[DFT (LDA)] Ba2WInO6 [Fm-3m], substitutional La on the Ba site, 1 out of 8 (remark: doubtful: it includes the strain energy of another functional's geometry): ΔE_sub = 0.55 eV
[hybrid DFT (HSE06)] ilmenite cadmium metastannate, substitutional Sc on the Sn site, 1 out of 8: ΔE_sub = -2.06 eV
[DFT (r2SCAN)] Au2In [Cmc21], Ge substituting for In, 1 in 12: ΔE_sub = 0.60 eV
[MACE-MPA-0 (machine-learned potential)] Y3Cu2Ga7 [C2/m], substitutional Si on the Ga site (7-fold site), 1 out of 21: ΔE_sub = 0.29 eV